Simulation summary

When HCO* → CO* + H* on Al/Ni-terminated NiAl(110) is calculated with rev-vdW-DF2, the C-H bond length in the transition state (breaking bond) is 1.43 Å, the magnitude of the imaginary vibrational wavenumber at the saddle point, slab kept rigid is 509 cm-1, the q<sub>ads</sub>(TS), net Bader charge is -0.66 e and the zero-point energy correction to the forward activation energy is -0.16 eV.
When Ta<sub>Si</sub> in zincblende Si<sub>0.5</sub>Ge<sub>0.5</sub> in F-43m (an ordered alloy, charge +1, atom: Ge with 3 Si at 2.46 to 3.11 Å, 1 Ta at 2.64 Å and 1 Ge at 2.75 Å, 1.7 Å from the defect) is calculated with r²SCAN ΔSCF (remark: such values missed their lab check; one k-point can split like atoms by about 0.3 eV), the Ge 2p core-electron binding energy shift (ΔCEBE) relative to the pristine lattice is -0.10 eV, the initial-state contribution to the Ge 2p core-level shift relative to the perfect crystal is 0.02 eV and the final-state contribution to the Ge 2p core-level shift relative to the perfect crystal is -0.12 eV.
We ran rev-vdW-DF2 on r²SCAN+rVV10 geometries on one CH4 molecule in reduced-density amorphous SiO<sub>2</sub> (closest guest–host pair H···O at 2.38 Å, in one cell's bottleneck, bounded by a ring of 9 Si plus 9 O and centred 2.6 Å from the nearest atom of the glass without the guest) (remark: not checked against measurements; the glass is a bond-switching model) and found that its percolation barrier for permeation through the glass, measured from the free gas is 0.26 eV and its E<sub>a</sub> for diffusion (highest transition state on the easiest route through the glass vs. the most stable site) is 0.54 eV.
When dissociative electron attachment to gas-phase ZrH<sub>2</sub>Cl<sub>2</sub> yielding Cl⁻ and ZrH<sub>2</sub>Cl is calculated with B2GP-PLYP-D3(BJ)//ωB97X-D3(BJ) (remark: not checked against measurements; a structure keeps a stray imaginary mode), the thermochemical threshold E<sub>th</sub>(0 K) is 1.73 eV.
We ran optB88-vdW//rev-vdW-DF2 on MoOI<sub>3</sub>(ads) on Mo(321) (remark: the same calculation in rev-vdW-DF2 missed its lab check on binding energies; a pose with a barely broken bond is lower; some starts fell apart, so it may be short-lived) and found that its harmonic-oscillator adsorption free energy at 10 Pa, 200 °C is -5.78 eV, its harmonic-oscillator adsorption free energy at 10 Pa, 300 °C is -5.47 eV and its harmonic-oscillator adsorption free energy at 10 Pa, 400 °C is -5.16 eV.
We ran r²SCAN-D4//ωB97X-D3(BJ) on gaseous OsS⁻ (quartet, anion of: osmium monosulfide) and found that its spin-state splitting E<sub>sextet</sub> − E<sub>quartet</sub> (no ZPE) is 0.66 eV.
When Sc-doped m-Hf<sub>0.5</sub>Zr<sub>0.5</sub>O<sub>2</sub> (P21/c), 6.25 cat% Sc, with 1.56% compensating O vacancies (Hf<sub>15</sub>Zr<sub>15</sub>Sc<sub>2</sub>O<sub>63</sub> SQS supercell, one configuration, matched to the polar phase's (001) plane at +1% biaxial strain, own lowest-energy orientation) is calculated with HSE06 on r²SCAN+rVV10 geometries (remark: not checked against measurements), the HOMO offset relative to the polar Pca2_1 film, with levels aligned at the anions is -0.06 eV and the lowest unoccupied level relative to that of the polar Pca21 film, aligned at the anions is 0.01 eV.
When the elementary step *SiHCl<sub>2</sub> → *SiHCl + *Cl on tetragonal-phase MoSi<sub>2</sub>(110) with mixed Mo/Si termination is calculated with RPBE//rev-vdW-DF2 (remark: the top lies below the separated reactants or products), the reaction barrier measured from the adsorbed reactant is -0.06 eV.
We ran harmonic transition-state theory on optB88-vdW//rev-vdW-DF2 on the O*-assisted transformation of Rh(acac)3* into Rh(CH<sub>3</sub>C(O)CHC(CH<sub>2</sub>)O)(acac)2* and OH* on Rh(111) (acac: acetylacetonate) (remark: the same calculation in rev-vdW-DF2 missed its lab check on barriers; the barrier may be too low, as DFT didn't follow the whole path) and found that its 200 °C forward rate constant per site at unit coverages, log10(k/s⁻¹) is 3.2, its 300 °C forward rate constant per site at unit coverages, log10(k/s⁻¹) is 4.9, its 400 °C forward rate constant per site at unit coverages, log10(k/s⁻¹) is 6.1 and its log10 k<sub>b</sub> (s⁻¹ per site, unit coverages) at 300 °C is -1.8.
We ran rev-vdW-DF2 on the reaction CH3CCH2* → CH3* + CH2C* on N/Ti-terminated TiN(100) (remark: not checked against measurements) and found that its reaction energy with each species adsorbed separately is 0.77 eV.
We ran harmonic transition-state theory on rev-vdW-DF2 on AlBrCl* → AlCl* + Br* on Al/Sc-terminated Al<sub>3</sub>Sc(111) (remark: this method missed its lab check on barriers) and found that its log10 of the rate constant of the forward reaction in s⁻¹ at 200 °C is 11.3, its log10 of the rate constant of the forward reaction in s⁻¹ at 300 °C is 11.5, its log10 of the rate constant of the forward reaction in s⁻¹ at 400 °C is 11.7 and its log10 k<sub>b</sub> (s⁻¹ per site, unit coverages) at 300 °C is 10.1.
When gaseous InI (name: indium monoiodide) is calculated with ωB97M-V//ωB97X-D3(BJ) (remark: not checked against measurements; probably a little low, as the bonds to iodine come out too short), the vertical first electron affinity is 0.51 eV and the anion vertical electron detachment energy (VEDE) is 0.69 eV.
We ran transition-state theory on rev-vdW-DF2//r²SCAN+rVV10 on the reaction [C5H4N]* + Ru(tmm)(CO)3 → [C5H4N]Ru(tmm)(CO)2* + CO (Ru(tmm)(CO)3 = tricarbonyl(trimethylenemethane)ruthenium) at a full inhibitor layer of pyridine (bound by pyridine → C5H4N* + ½ H2; 4.7 per nm²), less one molecule per cell, on bare Cu(111) slab (10 Pa gas pressure, 1.48 nm² cell) (remark: not checked against measurements; from a constrained structure, not a true saddle; the final products' energy is unknown; with estimated vibrations) and found that its log₁₀ of the net reaction rate per surface site (s⁻¹) at 150 °C, side reactions ignored is -33.4, its log₁₀ of the net reaction rate per surface site (s⁻¹) at 250 °C, side reactions ignored is -27.1 and its log₁₀ of the net reaction rate per surface site (s⁻¹) at 350 °C, side reactions ignored is -22.8.
When perovskite SrHfO3 with 2 Y for Hf and 1 O vacancy in 8 formula units (lowest arrangement found, stress-free, space group Pm, pseudocubic axes a ≤ b ≤ c, single domain at 0 K and fixed strain) is calculated with LDA (remark: the same calculation in r2SCAN+rVV10 missed its lab check), the mean zero-frequency dielectric permittivity ε(0) is 27.4, the static dielectric tensor component ε<sub>aa</sub> is 33.0, the static ε<sub>r</sub> along b is 24.1 and the ε<sub>c</sub>(0) is 25.0.
We ran r2SCAN on a Zn atom (with a share of the trapped electrons; neighbours O at 1.97, 1.97 and 2.20 Å; nearest metal Zn at 2.47 Å; 3.68 Å from the defect) at interstitial H (charge -1; as a hydroxyl; nearest metals Ga at 2.5 Å, Ga at 2.6 Å, Ga at 2.6 Å, In at 2.7 Å and Ga at 3.4 Å) in amorphous phase of In-Ga-Zn-O with 1:2:1 cation stoichiometry (remark: a learned potential made the glass; metals trap two of the electrons, and in HSE06 such forms are almost never as stable as charge +1; includes a lasting rearrangement of the glass) and found that its defect-induced increase in the s-electron population of the atom's sphere is 0.06.
We ran r2SCAN on a Zn atom (bonded to 4 O; 2.62 Å from the defect) at interstitial H (charge +1; as a hydroxyl; nearest metals Zn at 2.3 Å, Zn at 2.4 Å, Zn at 2.5 Å, Zn at 2.6 Å and Zn at 2.7 Å) in amorphous indium-zinc oxide (1:3 In:Zn) (remark: not checked against measurements; a learned potential made the glass; without the cell's charged background, about 0.2 eV higher per unit of positive charge; with the core hole its sign may differ) and found that its initial-state ΔBE(Zn 1s) vs. the Zn mean in the defect-free film is 0.17 eV and its initial-state ΔBE(Zn 1s) vs. the same atom without the defect is 0.09 eV.
When v<sub>Zr</sub> in monoclinic ZrO<sub>2</sub> (charge -1, spin 1/2, about C1 symmetry, nucleus: Zr with 7 O at 2.06 to 2.28 Å, 5.8 Å from the atom with the most spin) is calculated with DD-PBE0 on HSE06 geometries (remark: the state is in doubt; the isotropic part lacks core polarization), the b(⁹¹Zr) (axial hf coupling, A∥ = a + 2b) is -0.11 MHz.
When a substrate-free layer, 1.16 nm thick, parallel to the (100) plane of Ir in Fm-3m (thickness: 6 atomic layers, top-side adsorbate: ordered Cl at 6.7 atoms/nm², temperature: 300 K, transport direction: [001]) is calculated with PBEsol + non-self-consistent spin-orbit coupling on rescaled r²SCAN geometries (remark: not checked against measurements), the ballistic-limit G/W (chemical potential shift Δμ = -0.2 eV) is 18.7 G₀/nm, the ballistic-limit G/W (chemical potential shift Δμ = -0.1 eV) is 18.2 G₀/nm, the ballistic-limit G/W (chemical potential shift Δμ = +0.1 eV) is 17.6 G₀/nm and the ballistic-limit G/W (chemical potential shift Δμ = +0.2 eV) is 17.5 G₀/nm.
When an O atom (bonded to 3 In; to 4 In without the defect; 1.68 Å from the defect) at interstitial H (charge +1; as a hydroxyl; nearest metals In at 2.5 Å, In at 2.6 Å, In at 2.7 Å, In at 2.9 Å and In at 3.0 Å) in amorphous indium-zinc oxide (5:1 In:Zn) is calculated with LAK on r²SCAN geometries (remark: such values missed their lab check; a learned potential made the glass), the ¹⁷O C_Q is 2.49 MHz.
We ran r²SCAN+rVV10 on a freestanding (001)-oriented rutile TiO<sub>2</sub> (P42/mnm) film 10 cation layers thick ((2×2) surface cell of 84 Å², 4 HCl adsorbed per side) (remark: not checked against measurements) and found that its mean bond distance for surface chlorine with 1 nearest-neighbour cation is 2.27 Å, its average Bader charge of surface Cl bonded to 1 cation is -0.59 e, its average bond length of 2-fold coordinated surface O is 1.81 Å, its average Bader charge of 2-fold coordinated surface O is -1.06 e, its mean d(M–OH) for surface OH bonded to 2 cations is 2.00 Å and its ⟨q<sub>Bader</sub>⟩ of μ_2-OH at the surface is -0.62 e.
We ran r²SCAN on r²SCAN+rVV10 geometries on a free-standing (100) film of 2 cation layers cut from polar orthorhombic (Pca21) Hf0.5Zr0.5O2 (polar axis c, Hf and Zr in alternate planes, with 2 H2O taken up on each face per 26 Å² cell) (remark: the same calculation in r2SCAN+rVV10 missed its lab check) and found that its surface energy (mean of both faces, relative to the crystal and free H2O at 0 K) is -0.12 J/m².
We ran r²SCAN with a full core hole on an O atom (neighbours Ga at 1.86 Å (which has 4 O), Zn at 1.98 Å (4 O), Zn at 2.24 Å (4 O), In at 2.25 Å (5 O); 2.43 Å from the defect) at an O vacancy (charge +2; the missing O was bonded to 2 In, 1 Ga and 1 Zn; nearest metals Ga at 2.1 Å, In at 2.4 Å, Zn at 2.6 Å, In at 2.8 Å and Zn at 3.2 Å) in non-crystalline InGaZnO<sub>4</sub> (broadening of 1 eV, energy axis shifted so the ZnO peak matches experiment) (remark: not checked against measurements; a learned potential made the glass; includes a lasting rearrangement of the glass) and found that its O K-edge absorption cross section at the 1st of 3 peaks is 1.17 Mb, its oxygen K-edge photoabsorption cross section at peak 2 of 3 is 0.65 Mb and its photoabsorption cross-section σ at the 3rd of 3 O K-edge peaks is 0.34 Mb.
When ZnO:S (wurtzite, 4.17% of anion sites substituted) (relaxed lattice, Zn<sub>48</sub>O<sub>46</sub>S<sub>2</sub> simulation cell, single ferroelectric domain) is calculated with HSE06 (remark: not checked against measurements), the piezoelectric tensor element e33 is 1.13 C/m², the piezoelectric tensor element e31 is -0.54 C/m², the piezoelectric tensor element e15 is -0.42 C/m² and the e31,f is -1.07 C/m².
When polar orthorhombic (Pca21) Hf0.5Zr0.5O2 with Mg on 3.12% of the cation sites and compensating vacancies on 1.56% of the O sites ((001) film at -1% biaxial strain, one quasi-random Zr16Hf15MgO63 cell) is calculated with LDA (remark: not checked against measurements), the one third of the trace of the static dielectric tensor at fixed strain is 22.2, the out-of-plane static dielectric constant at fixed strain is 23.9, the orientationally averaged ε<sub>∞</sub> is 5.26, the ε<sub>aa</sub>(0) at fixed strain, a being the long axis is 19.3, the static dielectric constant along b at fixed strain is 23.5 and the ε<sub>c</sub> at fixed strain (static, polar axis) is 23.9.